Simulation summary

Calculations on a gain peak (mostly the Si-H stretch of SiH bonded to three Si) in the infrared difference spectrum (after less before, reacting groups only, field normal to the surface, 20 cm-1 line width) of the step Cl* + H* → HCl(g) (with one atom from each of two neighbouring top atoms that aren't dimerised (SiH-Cl and SiH-H); each site atom also has an outer H) on otherwise H-terminated Si(001)-2×1 (2.4 nm² surface cell) with r²SCAN+rVV10 (remark: not checked against measurements; this method's intensities are noisy on Si and Ge, and weak ones by twofold or more; the product may have lower forms) yield an IR intensity gained per cell (single-line equivalent at equal height) of 34 km/mol. Calculations on hydroxylated monoclinic HfO2(001), with 7.6 bridging OH per nm², after replacing 5.7 OH per nm² by Br (1.05 nm² cell) with r²SCAN+rVV10 yield a mean QTAIM (Bader) atomic charge in the starting surface, surface Hf subsequently bonded to 1 added Br of 2.71 e, a ⟨q_Bader⟩ after modification, surface Hf coordinated by 1 added Br of 2.65 e, a mean interatomic distance, prior to modification, along the Hf–O back bonds that stay intact, for surface Hf binding 1 added Br of 2.142 angstrom and a mean Hf–O back-bond length after modification, intact back bonds of surface Hf bonded to 1 added Br of 2.104 angstrom. With ωB97M-V//PBE0-D3(BJ), we obtain for the gas-phase reaction CH3NC(CH3)NCO → CH3NC(CH3)N + CO (remark: not checked against measurements; unsure, as CCSD(T) disagrees; a species has a lower, rearranged form) a reaction enthalpy at 298 K of 304.9 kJ/mol. Calculations on purple plague (AuAl2) ((110) single crystal, transport along [1-10], fully diffuse surface scattering (p = 0)) with r²SCAN + a Boltzmann size-effect model (remark: not checked against measurements; its bulk resistivity comes from a calculation that missed its lab check) yield a square-wire resistivity at 295 K and 5 nm linewidth of 28.2 micro-ohm cm, a square-wire resistivity at 295 K and 10 nm linewidth of 16.8 micro-ohm cm and a square-wire resistivity at 295 K and 20 nm linewidth of 11.1 micro-ohm cm. With PBEsol on r²SCAN geometries, we obtain for Ga on Ti's site at the top of the slip by 1/2[1-10] on (110) in TiN (Fm-3m) (remark: not checked against measurements; the reference site may not be converged) an E_seg at the site nearest the fault plane, negative for binding of -0.351 eV. With r²SCAN+rVV10, we obtain for a full inhibitor layer of hexamethyldisilazane (bound by SiMe3(NHSiMe3) + H* → SiC3H9* + SiC3H11N) on a-Al2O3 with a surface OH coverage of 7.2 per nm² (surface cell area 1.11 nm², 2.7 molecules nm⁻²) (remark: one patch of a glass that a learned potential made; the slab has a lower form; this layer may not form) a largest gap diameter with the least tightly bound molecule missing of 4.8 angstrom, a vdW surface coverage fraction of 0.77, a widest opening diameter of 3.3 angstrom and a mean h_top of the molecules, measured from the surface of 3.6 angstrom. Calculations on the gas-phase dissociative electron attachment e⁻ + WOF4 → WF4⁻ + O with CCSD(T)//ωB97X-D3(BJ) (remark: not checked against measurements; a large triples correction) yield an E_th (thermochemical, 0 K) of 5.08 eV. With rev-vdW-DF2//r²SCAN+rVV10, we obtain for the reaction HfCp(NMe2)3 → Hf(C5H5)(NMe2)2* + NMe2* (HfCp(NMe2)3 = (cyclopentadienyl)tris(dimethylamido)hafnium) at a full inhibitor layer of diethyl sulfide (bound by Et2S → C4H9S* + ½ H2; 2.7 per nm²) on pristine Cu(111) (surface cell area 1.48 nm²) (remark: not checked against measurements; the inhibitors move aside, over an unknown barrier) an E_TS relative to the separated reactants of 1.98 eV, a barrier height measured from the adsorbed state of 2.63 eV, a TS energy on the inhibited surface relative to that on the uninhibited surface, each at its best site of 2.17 eV and a reaction energy from the separated reactants to the adsorbed products of 1.76 eV. Calculations on [SnCl(OH)2]⁻(aq) (trigonal pyramidal, S = 0) with ωB97M-V/SMD//B3LYP-D4 with no outer waters yield a q_IAO(Sn) of 0.94 e, an IAO charge on the Cl ligand of -0.66 e, a mean q_IAO per OH ligand of -0.64 e and a net atomic charge of the most positive H from IAO population analysis of 0.373 e. With PBEsol on HSE06 geometries, we obtain for Hf_Si-O_i in α-quartz SiO2 (charge -1, spin 1/2, about C1 symmetry, nucleus: Si with 4 O at 1.59 to 1.63 Å, 2.96 Å from the atom with the most spin) (remark: the isotropic part lacks core polarization) a ²⁹Si isotropic hyperfine coupling constant of 1.35 MHz and a b(²⁹Si) (A∥ = a + 2b) of -0.41 MHz. With harmonic transition-state theory on rev-vdW-DF2, we obtain for the reaction Rh(CO)2* → Rh(CO)* + CO* on Rh(111) (remark: this method missed its lab check on barriers) a log₁₀ of the forward rate constant k_f (s⁻¹) at 200 °C of 10.0, a log₁₀ of the forward rate constant k_f (s⁻¹) at 300 °C of 10.6, a log₁₀ of the forward rate constant k_f (s⁻¹) at 400 °C of 11.0 and a log10 of the backward rate constant in site⁻¹ s⁻¹ at 300 °C and unit coverages of 11.4. With r²SCAN + SOC + Boltzmann transport with a constant mean free path, we obtain for Y2Pd2In (P4/mbm) (at the r2SCAN equilibrium geometry) (remark: not checked against measurements) a Δρ_⊥/ρ_0 (orbital, averaged over three axes, Bλ = 100 T·nm) of 4.4 %, a Δρ_⊥/ρ_0 (orbital, averaged over three axes, Bλ = 1000 T·nm) of 92 %, a longitudinal orbital magnetoresistance Δρ/ρ at Bℓ = 100 T nm, averaged over three axes of 0.90 % and a longitudinal orbital magnetoresistance Δρ/ρ at Bℓ = 1000 T nm, averaged over three axes of 10 %. Calculations on the gas-phase reaction Ge(nacnac)2 → Ge(nacnac) + nacnac (nacnac: N,N'-dimethyl-2,4-pentanediiminato) with r²SCAN-D4//PBE0-D3(BJ) (remark: not checked against measurements; a ground state's spin is unsure) yield a bond dissociation enthalpy at 298 K of 126.4 kJ/mol. Calculations on NiAl(110) slab, Al/Ni-terminated, with adsorbed atomic I with r²SCAN+rVV10//rev-vdW-DF2 (remark: the same calculation in rev-vdW-DF2 missed its lab check) yield a surface binding energy of the adsorbate, E_b (negative if bound) of -2.90 eV and a formation energy (reference species: HI(g), H2(g)) of -1.81 eV. With HSE06, we obtain for the Li_Ga defect in ZnInGaO4 (R3m) (ordered cell, defect charge -2) (remark: its small supercell probably lowers the symmetry) an on-site force constant of Li along the softest direction of 2.7 eV/Å², a middle eigenvalue of the on-site force-constant matrix of Li of 4.5 eV/Å² and an on-site IFC of Li (stiffest axis) of 4.5 eV/Å². With ωB97M-V//ωB97X-D3(BJ), we obtain for the gas-phase dissociation RhH(OAc)2⁻ → Rh(OAc)2⁻ + H (remark: not checked against measurements) an energy of dissociation at 0 K of 2.44 eV. With RPBE ΔSCF on r²SCAN+rVV10 geometries, we obtain for a surface Si atom (bonded to Si and 4 Ti, and to Ta of the adsorbate; 0.1 Å below the adsorbate-free surface's top heavy atom; one of 2 alike) beside intact adsorbed TaCl5 on clean C54-TiSi2(001) (0.64 nm⁻² coverage) (remark: its lab check passed, but had no case like this; the thin slab distorts; the surface is metastable, as it has a lower form; at best metastable, as a reacted form is lower) a Si 2p3/2 core-level binding energy (CLBE, Fermi-level reference, aligned to one measured peak) of 99.09 eV and a Si 2p3/2 chemical shift referenced to the substrate's own Si 2p3/2 line of 0.01 eV. Calculations on the gas-phase reaction HfCp2Cl2 + Si(OH)(CH3)(OSiH3)2 → Hf(OSi(CH3)(OSiH3)2)CpCl2 + CpH (second reactant: a molecular model of a silanol beside a methyl; surface modeled: a low-k organosilicate) with ωB97X-D3(BJ) yield a length of the reacting Hf–C bond in the first reactant of 2.48 angstrom, a Mayer bond order of the first reactant's reacting hafnium–carbon bond of 1.80, a q(Hf) (Hirshfeld, reactant 1) of 0.51 e, a length of the reacting H–O bond in the second reactant of 0.96 angstrom and a Mayer bond order of the reacting H-O bond in the second reactant of 0.93. With scalar-relativistic r²SCAN, we obtain for the isolated neutral Ge–Ir diatomic system (lowest electronic state found, unrestricted calculation) an expectation value of the total spin-squared operator S² at r = 0.35 Å of 3.75, an expectation value of the total spin-squared operator S² at r = 0.4 Å of 3.75, an expectation value of the total spin-squared operator S² at r = 0.45 Å of 3.75, an expectation value of the total spin-squared operator S² at r = 0.5 Å of 0.76, an expectation value of the total spin-squared operator S² at r = 0.6 Å of 0.76 and an expectation value of the total spin-squared operator S² at r = 0.7 Å of 0.76. With PBEsol, we obtain for Ruddlesden-Popper Sr3Ti2O7 with 2 Sn for Ti in 2 formula units (lowest arrangement found, stress-free, space group P21/m, the ideal Ruddlesden-Popper cell's axes a ≤ b) (remark: the same calculation in r2SCAN+rVV10 missed its lab check) a frequency of the soft mode polarized along a of 110 cm^-1, a soft-mode frequency along the b axis of 110 cm^-1, a frequency of the soft mode polarized along c of 139 cm^-1, a relative contribution of the soft mode to the lattice dielectric constant along a of 0.31, a ratio of the soft-mode dielectric strength to the ionic permittivity along b of 0.31 and a c-axis soft-mode contribution normalized to the c-axis ionic dielectric constant of 0.10. Calculations on the N_O defect in ordered Hf0.5Zr0.5O2 (Pc) (polar orthorhombic phase, Hf and Zr in alternate (001) planes, charge +2, spin 1/2, on the O site with 2 Hf and 1 Zr at a mean 2.11 Å, about C1 symmetry, nucleus: Hf with 6 O at 1.99 to 2.29 Å and 1 N at 2.10 Å, 2.1 Å from the atom with the most spin) with HSE06 yield a net unpaired spin inside the atomic Voronoi polyhedron of 0.001 electrons and a d contribution to the site's PAW-sphere spin magnetisation of -0.002 electrons. Calculations on the gas-phase reaction Ru(C2H5)Cp(CO)2 + Si(OH)4 → Ru(OSi(OH)3)(C2H5)(CO)2 + CpH (second reactant: a molecular model of a silanol, in a model with no Si-H; surface modeled: silica) with transition-state theory with Eckart tunneling on PW6B95-D3(BJ)//ωB97X-D3(BJ) (remark: not checked against measurements; another of the model's groups binds in the highest saddle, which may lie too low; part of the path wasn't followed, so the barrier may be higher) yield a decadic logarithm of the reaction rate constant in cm³ per molecule per second at 100 °C in the high-pressure limit of -33.6, a decadic logarithm of the reaction rate constant in cm³ per molecule per second at 200 °C in the high-pressure limit of -30.0, a decadic logarithm of the reaction rate constant in cm³ per molecule per second at 300 °C in the high-pressure limit of -27.6 and a decadic logarithm of the reaction rate constant in cm³ per molecule per second at 400 °C in the high-pressure limit of -26.0. With LC-ωPBE-D3(BJ)/SMD//B3LYP-D4 with no outer waters, we obtain for Cl⁻ binding to [Ti(H2O)6]³⁺ in water to give [TiCl(H2O)5]²⁺ and H2O (remark: the same calculation in ωB97M-V/SMD missed its lab check; the method's mean absolute error on like measurements is 8.8 log units) a log10 of the complex formation constant at 25 °C of 11.6. With r²SCAN+rVV10//rev-vdW-DF2, we obtain for the reaction MoCl* + H* → Mo* + HCl* on Mo(111) (remark: the same calculation in rev-vdW-DF2 missed its lab check; freeing the products takes more than this barrier; the saddle is mainly another motion than the bond's breaking; a reactant or product has no intact minimum) a ΔE‡ from the separately adsorbed reactants of 2.80 eV.